W-site Ga in amorphous W39Si23N38, arithmetic mean over sites
functional: RPBE on r2SCAN geometries
remark: not checked against measurements; a learned potential made the glass; some hops don't start from their lowest state; some hops end in hardly any well; sites were chosen for an easy hop of the host's atom
vacancy exchange barrier with a neighboring W vacancy: 0.36 eV
activation energy offset from tungsten self-diffusion by vacancy hopping (migration energy difference minus vacancy binding energy): -1.35 eV